{"compound": "Ag7Zn3", "space_group": "C2/m", "method": "r²SCAN", "interband ε2 (3 eV)": 5.1, "interband ε2 (5 eV)": 3.6}
{"compound": "Sc6Sn2Ge", "space_group": "P-62m", "method": "r²SCAN", "absorption of a small sphere in water (400 to 700 nm) [μm²/μm³]": 16, "absorption of a small sphere in water (700 to 1350 nm) [μm²/μm³]": 4.8}
{"compound": "MnRh4Zn3", "space_group": "Pmmm", "method": "r²SCAN", "nearest neighbours (Mn–Rh) [Å]": 2.58, "nearest neighbours (Rh–Zn) [Å]": 2.59}
{"compound": "mullite-type BiMn2O5", "method": "r²SCAN+U", "net magnetic moment [μB per atom]": 0.00}
{"compound": "Co (cobalt)", "space_group": "P6/mmm", "method": "r²SCAN", "interband ε2 (3 eV)": 16, "interband ε2 (5 eV)": 3.9}
{"compound": "Sc3Ge2S", "space_group": "Immm", "method": "r²SCAN", "bulk modulus [GPa]": 86}
{"compound": "Ca2MnPd3Ge4", "space_group": "P-4m2", "method": "r²SCAN", "magnetisation [T]": 0.21, "spin polarisation at Fermi level [%]": 8}
{"compound": "SrLaPdAg", "space_group": "Amm2", "method": "r²SCAN", "plasma frequency [eV]": 3.78, "rms Fermi velocity [×10⁵ m/s]": 4.50, "resistivity times mean free path [×10⁻¹⁶ Ω m²]": 16.2, "lowest plasma frequency [eV]": 3.34, "highest plasma frequency [eV]": 4.16, "resistivity times mean free path along best axis [×10⁻¹⁶ Ω m²]": 13.9}
{"compound": "La4N2Se3", "space_group": "C2/m", "method": "r²SCAN+rVV10", "bulk over shear modulus": 1.94, "longitudinal sound speed [km/s]": 3.80, "transverse sound speed [km/s]": 2.10, "mean sound speed [km/s]": 2.34, "Debye temperature [K]": 237, "minimum lattice thermal conductivity [W/(m K)]": 0.52}
{"compound": "MnCoRuSn", "space_group": "F-43m", "method": "r²SCAN", "net magnetic moment [μB per atom]": 0.00}
{"compound": "In(SH)Se", "space_group": "Cmc21", "method": "r²SCAN+rVV10", "energy above hull [meV/atom]": 4, "cohesive energy [eV/atom]": 3.19, "density [g/cm³]": 4.47}
{"compound": "TiFe12", "space_group": "I4/mmm", "method": "r²SCAN", "field gradient Vzz (Ti) [×10²¹ V/m²]": -1.84, "field gradient's asymmetry (Ti)": 0.00, "quadrupole coupling size (Ti) [MHz]": 11.0, "highest NQR line (Ti) [MHz]": 2.35}